{"formula": "M'-LuTaO4", "sg": "P2/c, #13", "xc": "r2SCAN", "calculated lowest direct bandgap [eV]": 4.96}
{"formula": "wurtzite GaN", "xc": "HSE06", "calculated lowest direct bandgap [eV]": 3.25, "lab value": "band gap 3.4 eV (bulk)"}
{"formula": "triclinic Cd2B5O9At·H2O", "sg": "P1, #1", "xc": "HSE06", "calculated lowest direct bandgap [eV]": 3.89}
{"formula": "rhombohedral Be2(BO3)F", "sg": "R32, #155", "xc": "r2SCAN+rVV10", "calculated lowest direct bandgap [eV]": 6.84}
{"formula": "cubic CdS", "sg": "Pm-3n, #223", "xc": "HSE06", "calculated lowest direct bandgap [eV]": 2.30, "lab value": "CdS (P63mc): band gap 2.5 eV (298 K)"}
{"formula": "orthorhombic Rb2HgS2", "sg": "Pbam, #55", "xc": "HSE06", "calculated lowest direct bandgap [eV]": 3.20}
{"formula": "monoclinic In3SeS2", "sg": "Cm, #8", "xc": "HSE06", "calculated lowest direct bandgap [eV]": 1.50}
{"formula": "Ba2HOBr", "sg": "Cmme", "xc": "HSE06", "calculated lowest direct bandgap [eV]": 4.83}
{"formula": "orthorhombic Ba3TiS5", "sg": "Pnma, #62", "xc": "HSE06", "calculated lowest direct bandgap [eV]": 2.73}
{"formula": "Ag2ZnF4", "sg": "I4/mmm", "xc": "HSE06", "calculated lowest direct bandgap [eV]": 3.49}
{"formula": "tetragonal Cs3Pb2I3Cl4", "sg": "I4/mmm, #139", "xc": "HSE06", "calculated lowest direct bandgap [eV]": 2.91}
{"formula": "hexagonal CsScS2", "sg": "P63/mmc, #194", "xc": "r2SCAN+rVV10", "calculated lowest direct bandgap [eV]": 2.91}
{"formula": "Tl2PdSe2", "sg": "Cmcm", "xc": "r2SCAN+rVV10", "calculated lowest direct bandgap [eV]": 0.35}
{"formula": "monoclinic Li4TiGeO6", "sg": "C2/c, #15", "xc": "HSE06", "calculated lowest direct bandgap [eV]": 4.96}
{"formula": "Cs3CaF5", "sg": "Immm", "xc": "HSE06", "calculated lowest direct bandgap [eV]": 7.61}
{"formula": "rhombohedral Bi2S3", "sg": "R-3m, #166", "xc": "HSE06", "calculated lowest direct bandgap [eV]": 1.29, "lab value": "Bi2S3 (Pnma): smallest direct gap 1.7 eV (electrodeposited film)"}
{"formula": "zinc-blende AlP", "sg": "F-43m", "xc": "HSE06", "calculated lowest direct bandgap [eV]": 4.20, "lab value": "smallest direct gap 3.62 eV (zincblende, 298 K)"}
{"formula": "tetragonal SrS3", "sg": "P-421m, #113", "xc": "HSE06+D3", "calculated lowest direct bandgap [eV]": 2.56, "calculated density [g/cm³]": 3.62, "energy relative to competing phases [meV/atom]": 5}
{"formula": "monoclinic LiBePdBr5", "sg": "Cm, #8", "xc": "HSE06", "calculated lowest direct bandgap [eV]": 2.13}
{"formula": "orthorhombic Cs2HfSe3", "sg": "Cmcm, #63", "xc": "HSE06", "calculated lowest direct bandgap [eV]": 2.38}
{"formula": "monoclinic Rb2MnVBr6", "sg": "P21/c, #14", "xc": "r2SCAN+U+rVV10", "calculated lowest direct bandgap [eV]": 2.31}
{"formula": "tetragonal Ba2OTe", "sg": "P4/nmm, #129", "xc": "HSE06", "calculated lowest direct bandgap [eV]": 2.64, "lab value": "optical gap 3.0 eV (approximate value)"}
{"formula": "trigonal Mg2RuH6", "sg": "P-3, #147", "xc": "HSE06", "calculated lowest direct bandgap [eV]": 4.12}
{"formula": "orthorhombic GeF2", "sg": "P212121, #19", "xc": "HSE06", "calculated lowest direct bandgap [eV]": 5.63, "calculated density [g/cm³]": 3.26, "lab value": "density 3.64 g/cm³ (orthorhombic, 298 K)"}